Calculated properties

We ran PBEsol on the (11-20) facet of Co3Pt2NiSi3 (P3m1) (thickness t = 3.8 Å) and found that its net magnetic moment is 0.4 μB/atom.
We ran LDA+U on the (110) facet of nickel tungstate (P2/c) (thickness t = 10.6 Å) (remark: not the ground state) and found that its net magnetic moment is 0.3 μB/atom.
When a (010) film of ferrous pyrophosphate (t ≈ 12 Å, outermost Fe atoms replaced with Cr) is calculated with PBEsol, the net magnetic moment is 0.7 μB/atom.
We ran r²SCAN on the (001) facet of Fe2Pt2Ni5 (C2/m) (thickness t = 18.7 Å) and found that its net magnetic moment is 1.2 μB/atom.
When the (100) surface of Ti2Co3Al (Cmmm) (4.1 Å film) is calculated with r²SCAN+rVV10 (remark: doubtful), the net magnetic moment is 0.2 μB/atom.
When the (001) facet of Mn4GeS8 (F-43m) (thickness t = 9.3 Å) is calculated with HSE06, the net magnetic moment is 1.2 μB/atom.
When the (110) facet of Fe6CoPt2Ni (P4mm) (thickness t = 7.7 Å) is calculated with HSE06, the net magnetic moment is 2.2 μB/atom.
When the (100) facet of FePt4Pd4 (I4/mmm) (thickness t = 8.2 Å) is calculated with MS1, the net magnetic moment is 0.7 μB/atom.
We ran PBEsol+D3(BJ)+U+SOC on ErAgTe2 (P-421m) and found that its net magnetic moment is 0.7 μB/atom.
When LiCrGe2O6 (C2/c) is calculated with PBEsol+SOC, the net magnetic moment is 0.3 μB/atom.
When the (11-20) facet of CoCuO3 (R-3) (thickness t = 9.7 Å) is calculated with HSE06, the net magnetic moment is 0.3 μB/atom.
We ran HSE06 on a (100) film of FeCo2Pt (t ≈ 7 Å, outermost Fe atoms replaced with Mn) and found that its net magnetic moment is 2.0 μB/atom.